At the HSE06+D3 level, CuHg2AlSe4 [I-4] shows a formation energy per atom of -0.51 eV/atom.
At the DFT (r2SCAN) level, Sm2Zr2O5SeS [P4/nmm] shows a V/N of 17.5 Å³ per atom.